Computed values

| crystal | symmetry | method | result |
|---|---|---|---|
| CLaZn | C2/m | DFT-r2SCAN | size of the Zn NMR quadrupolar coupling CQ 9.18 MHz; Zn NQR frequency ν_NQR (highest line) 2.62 MHz; electric field gradient Vzz at C -5.41 ×10²¹ V/m²; electric field gradient asymmetry η at the carbon nucleus 0.03 |
| MnTe3Ti | R-3 | r2SCAN+rVV10 | size of the Ti NMR quadrupolar coupling CQ 4.30 MHz; Ti NQR frequency ν_NQR (highest line) 0.922 MHz; electric field gradient Vzz at Te -7.88 ×10²¹ V/m²; electric field gradient asymmetry η at the tellurium nucleus 0.33 |
| As6Hf4O24Sr | R-3 | DFT-r2SCAN | size of the As NMR quadrupolar coupling CQ 15.3 MHz; As NQR frequency ν_NQR (highest line) 8.37 MHz |
| Nb2RuZn3 | P63/mmc | DFT-r2SCAN | size of the Ru NMR quadrupolar coupling CQ 31.4 MHz; Ru NQR frequency ν_NQR (highest line) 9.42 MHz; electric field gradient Vzz at Zn -3.29 ×10²¹ V/m²; electric field gradient asymmetry η at the zinc nucleus 0.55; size of the Zn NMR quadrupolar coupling CQ 9.71 MHz; Zn NQR frequency ν_NQR (highest line) 2.77 MHz |
| Na2Ni2NpTe4 | C2/m | r2SCAN+rVV10 | size of the Ni NMR quadrupolar coupling CQ 17.4 MHz; Ni NQR frequency ν_NQR (highest line) 9.44 MHz |
| BiCrSe2 | P21/m | r2SCAN+rVV10 | size of the Cr NMR quadrupolar coupling CQ 2.51 MHz; Cr NQR frequency ν_NQR (highest line) 1.30 MHz |
| SrInBr2Cl | P21/m | r2SCAN+rVV10 | size of the In NMR quadrupolar coupling CQ 72.1 MHz; In NQR frequency ν_NQR (highest line) 11.4 MHz; electric field gradient Vzz at Cl -0.86 ×10²¹ V/m²; electric field gradient asymmetry η at the chlorine nucleus 0.64; size of the Cl NMR quadrupolar coupling CQ 1.71 MHz; Cl NQR frequency ν_NQR (highest line) 0.911 MHz |
| Ga11LaNi | C2/m | DFT-r2SCAN | size of the Ni NMR quadrupolar coupling CQ 5.74 MHz; Ni NQR frequency ν_NQR (highest line) 2.99 MHz |
| Fe3MnTa2 | P63/mmc | DFT-r2SCAN | size of the Mn NMR quadrupolar coupling CQ 10.5 MHz; Mn NQR frequency ν_NQR (highest line) 3.14 MHz; electric field gradient Vzz at Fe -4.52 ×10²¹ V/m²; electric field gradient asymmetry η at the iron nucleus 0.38 |
| CsRbNiH6 | P3m1 | r2SCAN+rVV10 | size of the Rb NMR quadrupolar coupling CQ 18.3 MHz; Rb NQR frequency ν_NQR (highest line) 9.14 MHz; electric field gradient Vzz at Ni -0.82 ×10²¹ V/m²; electric field gradient asymmetry η at the nickel nucleus 0.00; size of the Ni NMR quadrupolar coupling CQ 3.23 MHz; Ni NQR frequency ν_NQR (highest line) 1.61 MHz |
| 1:2 ordered perovskite barium calcium niobate | - | DFT-r2SCAN | size of the Nb NMR quadrupolar coupling CQ 11.3 MHz; Nb NQR frequency ν_NQR (highest line) 1.88 MHz |
| KBaUS4 | I4mm | r2SCAN+rVV10 | size of the Ba NMR quadrupolar coupling CQ 34.9 MHz; Ba NQR frequency ν_NQR (highest line) 17.4 MHz |